In experiments on unstrained Ag3PO4 (cubic H2_1, P-43n), the refractive index is 1.975 (at 589 nm). revTPSS predicts that body-centered cubic Ag3PO4 (+2.25% biaxial strain in the (001) plane) has an onset of the high-absorption region (α ≥ 10/μm) of 3.416 eV, a reflectance at 589 nm of 14.36 %, an index of refraction at 589 nm of 2.201, an extinction coefficient at 589 nm of 0.185, an index of refraction at 193 nm of 1.682 and an extinction coefficient at 193 nm of 0.996.